* Ca<sub>2</sub>Rh<sub>3</sub>Ir<sub>2</sub>B<sub>4</sub> in No. 69: r²SCAN B quadrupolar coupling magnitude 0.697 MHz, maximum boron nuclear quadrupole resonance (NQR) frequency 0.357 MHz
* SrSAt in No. 12: r2SCAN+rVV10 S quadrupolar coupling magnitude 44.7 MHz, maximum sulfur nuclear quadrupole resonance (NQR) frequency 22.3 MHz, V<sub>zz</sub>(At) -8.25 ×10²¹ V/m², astatine electric field gradient (EFG) asymmetry parameter 0.84
* Ti<sub>2</sub>MoGa<sub>3</sub> in No. 65: r²SCAN Mo quadrupolar coupling magnitude 3.48 MHz, maximum molybdenum nuclear quadrupole resonance (NQR) frequency 1.02 MHz
* Tl<sub>2</sub>MnGaSe<sub>4</sub> in No. 82: r2SCAN+rVV10 Ga quadrupolar coupling magnitude 15.4 MHz, maximum gallium nuclear quadrupole resonance (NQR) frequency 7.72 MHz, V<sub>zz</sub>(Se) 15.7 ×10²¹ V/m², selenium electric field gradient (EFG) asymmetry parameter 0.67
* Ba<sub>2</sub>SrY<sub>2</sub>Cu<sub>2</sub>PtO<sub>10</sub> in No. 12: r2SCAN+U Sr quadrupolar coupling magnitude 38.6 MHz, maximum strontium nuclear quadrupole resonance (NQR) frequency 6.16 MHz, V<sub>zz</sub>(Y) -5.69 ×10²¹ V/m², yttrium electric field gradient (EFG) asymmetry parameter 0.76, V<sub>zz</sub>(Cu) -8.26 ×10²¹ V/m², copper electric field gradient (EFG) asymmetry parameter 0.14
* Sc<sub>2</sub>Ir<sub>5</sub>GeB<sub>2</sub> in No. 127: r²SCAN Ge quadrupolar coupling magnitude 22.7 MHz, maximum germanium nuclear quadrupole resonance (NQR) frequency 3.78 MHz, V<sub>zz</sub>(B) -0.42 ×10²¹ V/m², boron electric field gradient (EFG) asymmetry parameter 0.47, B quadrupolar coupling magnitude 0.413 MHz, maximum boron nuclear quadrupole resonance (NQR) frequency 0.214 MHz
* ScWMoO<sub>6</sub> in No. 163: r2SCAN+U O quadrupolar coupling magnitude 2.48 MHz, maximum oxygen nuclear quadrupole resonance (NQR) frequency 0.694 MHz
* olivine LiNiAsO<sub>4</sub>: r2SCAN+U Ni quadrupolar coupling magnitude 5.74 MHz, maximum nickel nuclear quadrupole resonance (NQR) frequency 2.91 MHz, V<sub>zz</sub>(As) -3.29 ×10²¹ V/m², arsenic electric field gradient (EFG) asymmetry parameter 0.68, As quadrupolar coupling magnitude 24.8 MHz, maximum arsenic nuclear quadrupole resonance (NQR) frequency 13.3 MHz
* C<sub>4</sub>H<sub>6</sub>ClCuN<sub>10</sub> in No. 13: r2SCAN+rVV10 Cl quadrupolar coupling magnitude 19.4 MHz, maximum chlorine nuclear quadrupole resonance (NQR) frequency 9.73 MHz
* Rb5LiO2Se in P4/mmm: r2SCAN+rVV10 O quadrupolar coupling magnitude 0.240 MHz, maximum oxygen nuclear quadrupole resonance (NQR) frequency 0.072 MHz, V<sub>zz</sub>(Se) -0.155 ×10²¹ V/m², selenium electric field gradient (EFG) asymmetry parameter 0.00
* Na<sub>4</sub>Au<sub>2</sub>BiSb in No. 38: r2SCAN+rVV10 Sb quadrupolar coupling magnitude 195 MHz, maximum antimony nuclear quadrupole resonance (NQR) frequency 57.7 MHz
* Ni3GaGe3 in R-3: r²SCAN Ga quadrupolar coupling magnitude 53.8 MHz, maximum gallium nuclear quadrupole resonance (NQR) frequency 26.9 MHz, V<sub>zz</sub>(Ge) -13.4 ×10²¹ V/m², germanium electric field gradient (EFG) asymmetry parameter 0.69, Ge quadrupolar coupling magnitude 63.6 MHz, maximum germanium nuclear quadrupole resonance (NQR) frequency 10.2 MHz
* Sr2LuPaO6 in P21/c: r²SCAN Lu quadrupolar coupling magnitude 365 MHz, maximum lutetium nuclear quadrupole resonance (NQR) frequency 77.7 MHz, V<sub>zz</sub>(Pa) 11.2 ×10²¹ V/m², protactinium electric field gradient (EFG) asymmetry parameter 0.24
* LiMnRuO<sub>6</sub> in No. 5: r²SCAN Mn quadrupolar coupling magnitude 5.28 MHz, maximum manganese nuclear quadrupole resonance (NQR) frequency 1.51 MHz, V<sub>zz</sub>(Ru) 8.05 ×10²¹ V/m², ruthenium electric field gradient (EFG) asymmetry parameter 0.92, Ru quadrupolar coupling magnitude 89.6 MHz, maximum ruthenium nuclear quadrupole resonance (NQR) frequency 24.0 MHz
* La<sub>3</sub>Ge<sub>2</sub>S<sub>8</sub>Cl in No. 15: r²SCAN Cl quadrupolar coupling magnitude 10.3 MHz, maximum chlorine nuclear quadrupole resonance (NQR) frequency 5.16 MHz
* Mn<sub>2</sub>TaGe in No. 139: r²SCAN Ta quadrupolar coupling magnitude 1234 MHz, maximum tantalum nuclear quadrupole resonance (NQR) frequency 264 MHz, V<sub>zz</sub>(Ge) 12.0 ×10²¹ V/m², germanium electric field gradient (EFG) asymmetry parameter 0.00, Ge quadrupolar coupling magnitude 57.0 MHz, maximum germanium nuclear quadrupole resonance (NQR) frequency 9.50 MHz
* Ca<sub>2</sub>MgPt<sub>3</sub>Ga<sub>4</sub> in No. 115: r²SCAN Mg quadrupolar coupling magnitude 2.49 MHz, maximum magnesium nuclear quadrupole resonance (NQR) frequency 0.748 MHz
* Ca<sub>2</sub>TaPt<sub>4</sub>Ga<sub>3</sub> in No. 115: r²SCAN Ta quadrupolar coupling magnitude 614 MHz, maximum tantalum nuclear quadrupole resonance (NQR) frequency 132 MHz
* La3Ga4Ge in I4/mcm: r²SCAN Ge quadrupolar coupling magnitude 9.83 MHz, maximum germanium nuclear quadrupole resonance (NQR) frequency 1.64 MHz
* CsGaH3 in P-1: r²SCAN Ga quadrupolar coupling magnitude 19.7 MHz, maximum gallium nuclear quadrupole resonance (NQR) frequency 10.3 MHz
* SrCo<sub>2</sub>In<sub>5</sub> in No. 71: r²SCAN Co quadrupolar coupling magnitude 30.5 MHz, maximum cobalt nuclear quadrupole resonance (NQR) frequency 6.16 MHz
* LaNb<sub>2</sub>Ga<sub>4</sub> in No. 139: r²SCAN Nb quadrupolar coupling magnitude 62.8 MHz, maximum niobium nuclear quadrupole resonance (NQR) frequency 10.5 MHz, V<sub>zz</sub>(Ga) -7.39 ×10²¹ V/m², gallium electric field gradient (EFG) asymmetry parameter 0.12, Ga quadrupolar coupling magnitude 30.6 MHz, maximum gallium nuclear quadrupole resonance (NQR) frequency 15.3 MHz
* Ti<sub>2</sub>Ni<sub>2</sub>CuAl<sub>5</sub> in No. 127: r²SCAN Ni quadrupolar coupling magnitude 10.7 MHz, maximum nickel nuclear quadrupole resonance (NQR) frequency 5.67 MHz, V<sub>zz</sub>(Cu) -0.36 ×10²¹ V/m², copper electric field gradient (EFG) asymmetry parameter 0.00, Cu quadrupolar coupling magnitude 1.90 MHz, maximum copper nuclear quadrupole resonance (NQR) frequency 0.952 MHz
* SrCa2TeO6 in R-3: r²SCAN O quadrupolar coupling magnitude 6.36 MHz, maximum oxygen nuclear quadrupole resonance (NQR) frequency 1.90 MHz